Q: What does PET-MAD-S 1.6 (machine-learned potential) give for Ag2 Al4 Mo1 Nb1 (Pmm2)?
A: The mean atomic volume is 16.0 Å³ per atom.

Q: What does DFT-PBE give for Ge1 Sn1 Te2 (R-3m)?
A: The cell parameter a is 4.375 angstrom, the c-axis lattice parameter is 21.53 angstrom, the mass density is 6.234 g/cm³ and the average nearest-neighbor distance is 3.062 angstrom.

Q: What does DFT-r2SCAN give for a 2D slab of Ge1 Sb2 Se4 (remark: doubtful)?
A: The electron affinity (EA) is 5.66 eV.

Task: estimate the DFT-PBE result for Ge5 Si7 (Cm) (remark: doubtful: it includes the strain energy of another functional's geometry).
Answer: E_f 0.02 eV atom⁻¹